crystal; symmetry; case; method; remark; result
BaScSnF; P4/nmm; -; r²SCAN; doubtful; harmonic average of the effective mass of holes over crystal directions 3.046 m_0
CaGaNO; Pca21; -; SevenNet-l3i5 (machine-learned potential); -; formation enthalpy -1.57 eV per atom
HfTiSnS6; R-3; -; HSE06; -; calculated E_gap 0.99 eV
In3Se2S2; C2/m; -; r²SCAN; -; average distance from the In site to the atoms in its nearest-neighbour shell 2.931 Å
C2Br3N; P21/c; at a pressure of 1.5 GPa; r2SCAN+D3(BJ); -; "mass per unit volume 3.609 g/cm3; nearest-neighbor distance averaged over all atoms 1.598 Å; average distance from the Br site to the atoms in its nearest-neighbour shell 1.946 Å"
Ti2WRu4Co; C2/m; -; RPA@r2SCAN; -; formation enthalpy -0.11 eV per atom
RbTiBr3; P63/mmc; (11-20)-plane biaxial strain: -2.4%; r²SCAN; doubtful: the k-mesh, or the interpolation on it, may be too coarse; magnetization M 0.28 μB/atom
ZnIn5; Cmmm; -; optB88-vdW; doubtful: it includes the strain energy of another functional's geometry; formation enthalpy 0.07 eV per atom
Ti3NbAl2N2; P3m1; -; RPA@r2SCAN; -; formation enthalpy -1.08 eV per atom
CsRbV2N4; F-43m; (001)-plane biaxial strain: -3.6%; HSE12; -; calculated E_gap 1.49 eV
PtPd2Au; P4/mmm; (001)-plane biaxial strain: +3%; PBEsol; doubtful; strain energy Es 10.72 meV per atom
Y3RhAgPdGa3; P-6; +1.5% uniaxial strain along [11-20]; PBEsol; -; cell volume per atom 19.4 Å3/atom
cesium hydrogen difluoride; P63/mmc; -; r²SCAN; -; calculated E_gap 6.88 eV
Mn2FeNi9; P-3m1; -; HISS; -; calculated E_gap 0.00 eV
CuGa4MnSe8; R3m; lattice fixed to that of CuIn4MnSe8; r2SCAN+rVV10; -; "density of states N(E) averaged over approximately EF ± 0.4 eV 0.203 states/eV per atom; spin polarisation near the Fermi level 71.18 %; maximum site-projected spin moment 4.261 μ_B"
Mo2Nb2CN; P3m1; -; r²SCAN; -; formation enthalpy -0.46 eV per atom
SrCa3MgIn3; R3m; 25% unlike-species pairs, R3m ordering; HSE03; doubtful: it includes the strain energy of another functional's geometry; ΔE relative to the R3m ordered structure (50% unlike pairs) 4.134 meV per atom
Fe3Ir; P4/mmm; (001) in-plane biaxial strain of +3.6%, no out-of-plane cell relaxation; r²SCAN; -; magnetization M 2.48 μB/atom
Mg2LaTaO6; R-3; -; r²SCAN; -; median optical excitation energy 8.843 eV
Fe3PtPd2Ni2; Amm2; (010)-plane biaxial strain: +0.5%; PET-OMat-S (machine-learned potential); -; "strain energy Es 0.414 meV per atom; average of the two in-plane principal stresses (tension taken as positive) 0.993 GPa"
SnBr2I2; C2/c; -; HSE06+D3(BJ); -; calculated minimum direct energy gap 3.121 eV
TiSiC2; P63mc; -1.5% uniaxial strain along [11-20]; r²SCAN; -; mean strain normal to the load axis 0.331 %
ScInAl2N4; P3m1; [0001] axis strained uniaxially by -3%; GW (G0W0 from PBEsol); -; calculated E_gap 2.99 eV
HgCoS2; P63/mmc; -; r²SCAN; -; cell volume per atom 18.4 Å3/atom
Ba2SnTe3; C2/c; -0.75% biaxial strain in the (001) plane; HSE06; -; "longest center-to-vertex distance in the Ba coordination polyhedron 3.516 Å; strain perpendicular to the (001) plane 0.489 %"
KBi2NbSe6; C2/m; -; PBEsol; -; formation enthalpy -0.53 eV per atom
Ag2PbS3; Cmc21; -; PET-OMat-S (machine-learned potential); -; B0 46 GPa
FeSbTe; P21/c; [100] axis strained uniaxially by +1.5%; HSE06; -; calculated E_gap 0.75 eV
NaHg2GaO4; I-42m; -; PBEsol; -; "C44 27.78 GPa; isotropic Poisson ratio (VRH) 0.412; longitudinal wave velocity of the polycrystalline aggregate 3.608 km s⁻¹; transverse wave speed cT in a polycrystalline solid 1.396 km s⁻¹; θD from the mean sound velocity 189.9 K"
NbVRu3Si2; R3m; +2% biaxial strain in the (0001) plane; r²SCAN; -; "a-axis lattice constant 4.242 Å; c-axis lattice parameter 20.11 Å; mass per unit volume 8.001 g/cm3; nearest-neighbor distance averaged over all atoms 2.518 Å; shortest bond length from V to its first coordination sphere 2.527 Å; longest center-to-vertex distance in the V coordination polyhedron 3.103 Å"
Ca2CdO3; Immm; -; TM; -; calculated minimum direct energy gap 2.559 eV
Tl2Al2Se3Te; Pm; -; SevenNet-l3i5+D3(BJ) (machine-learned potential); -; formation enthalpy -0.42 eV per atom